Calculated properties

a regular Si–O bond in the interfacial region of SiO2 on 4H-SiC(11-20) (0.2 Å into the 4H-SiC from interface 1, total charge 0, reaction: Si-O + H2 → Si-H + H-O) was studied in RPBE + transition-state theory with a kT/h prefactor (remark: one path at one site in one model; not checked against measurements), where its log10 of the zero-point-energy-corrected forward reaction frequency in Hz (s⁻¹) at 125 °C equals -29.1, its log10 of the zero-point-energy-corrected forward reaction frequency in Hz (s⁻¹) at 400 °C equals -11.7, its log10(k_reverse [s⁻¹]) at 125 °C, incl. ZPE equals -4.0 and its log10(k_reverse [s⁻¹]) at 400 °C, incl. ZPE equals 3.2.
a regular Si-O bond near the interface of orthorhombic HfO2(100) on amorphous SiO2 (0.6 Å into the amorphous SiO2 from interface 1, total charge 0, reaction: among the atoms of Si-O + H2O, a step that breaks Hf-O, Hf-O and O-H and forms Hf-O and O-H) was studied in RPBE + transition-state theory with a kT/h prefactor (remark: one path at one site in one model; a more direct path may be much lower; not checked against measurements), where its log10 of the zero-point-energy-corrected forward reaction frequency in Hz (s⁻¹) at 125 °C equals -11.8, its log10 of the zero-point-energy-corrected forward reaction frequency in Hz (s⁻¹) at 400 °C equals -1.5, its log10(k_reverse [s⁻¹]) at 125 °C, incl. ZPE equals 8.1 and its log10(k_reverse [s⁻¹]) at 400 °C, incl. ZPE equals 10.3.
Within HSE06 + transition-state theory with a kT/h prefactor, a Ge dangling bond (backed by two Si and one Ge) near the interface of SiO2 on relaxed Si0.75Ge0.25(001) (1.4 Å into the Si0.75Ge0.25 from interface 1, total charge 0, reaction: Ge• + HF → Ge-F + H) (remark: one path at one site in one model; the released atom ends up bonded, not free; not checked against measurements) is found to have a log10 of the zero-point-energy-corrected forward reaction frequency in Hz (s⁻¹) at 125 °C of -6.8, a log10 of the zero-point-energy-corrected forward reaction frequency in Hz (s⁻¹) at 400 °C of 1.5, a log10(k_reverse [s⁻¹]) at 125 °C, incl. ZPE of 0.6 and a log10(k_reverse [s⁻¹]) at 400 °C, incl. ZPE of 5.9.
an O vacancy near the interface of La-doped HfO2/SiO2 on Si(001) (1.0 Å into the amorphous HfO2 from interface 2, the first interface of SiO2 with HfO2, total charge 0, reaction: the O vacancy + H2 → 2 H on its cations) was studied in HISS + transition-state theory with a kT/h prefactor (remark: one path at one site in one model; not checked against measurements), where its log10 of the zero-point-energy-corrected forward reaction frequency in Hz (s⁻¹) at 125 °C equals 6.6, its log10 of the zero-point-energy-corrected forward reaction frequency in Hz (s⁻¹) at 400 °C equals 9.4, its log10(k_reverse [s⁻¹]) at 125 °C, incl. ZPE equals -2.0 and its log10(k_reverse [s⁻¹]) at 400 °C, incl. ZPE equals 4.3.
an oxygen vacancy near the a-SiO2/β-Ga2O3(-201) interface (6.1 Å into the β-Ga2O3 from interface 1, total charge +1, reaction: H in the O vacancy → the vacancy + H on a nearby anion) was studied in HSE06 + transition-state theory with a kT/h prefactor (remark: one path at one site in one model; not checked against measurements), where its log10 of the zero-point-energy-corrected forward reaction frequency in Hz (s⁻¹) at 125 °C equals -8.7, its log10 of the zero-point-energy-corrected forward reaction frequency in Hz (s⁻¹) at 400 °C equals 0.3, its log10(k_reverse [s⁻¹]) at 125 °C, incl. ZPE equals 1.9 and its log10(k_reverse [s⁻¹]) at 400 °C, incl. ZPE equals 6.6.
Within r2SCAN + transition-state theory with a kT/h prefactor, a regular Si-O bond near the interface of SiO2 on Si0.5Ge0.5(001) strained to Si (0.6 Å into the Si0.5Ge0.5 from interface 1, total charge 0, reaction: Si-O + H2O → Si-OH + H-O) (remark: one path at one site in one model; not checked against measurements) is found to have a log10 of the zero-point-energy-corrected forward reaction frequency in Hz (s⁻¹) at 125 °C of -5.8, a log10 of the zero-point-energy-corrected forward reaction frequency in Hz (s⁻¹) at 400 °C of 2.1, a log10(k_reverse [s⁻¹]) at 125 °C, incl. ZPE of 7.6 and a log10(k_reverse [s⁻¹]) at 400 °C, incl. ZPE of 10.0.
A Si dangling bond (backed by three Si, a centre of the Pb family) near the interface of SiO2 on Si(001) (0.9 Å into the Si from interface 1, total charge 0, reaction: Si• + H2 → Si-H + H) was studied in r2SCAN + transition-state theory with a kT/h prefactor (remark: one path at one site in one model; the released atom ends up bonded, not free; the same calculation in HSE06 missed its lab check), where its log10 of the zero-point-energy-corrected forward reaction frequency in Hz (s⁻¹) at 125 °C equals 8.2 and its log10 of the zero-point-energy-corrected forward reaction frequency in Hz (s⁻¹) at 400 °C equals 10.4.